Simulation summary

[RPBE on r2SCAN geometries] La_Mo in a-MoN, average over sites (remark: not checked against measurements; a learned potential made the glass; some hops end in hardly any well; only 1 site gave a value; sites were chosen for an easy hop of the host's atom): Em (hop into adjacent Mo vacancy) = 0.01 eV, difference in vacancy-mediated diffusion activation energy from Mo self-diffusion, taken as barrier difference less vacancy binding energy = -2.42 eV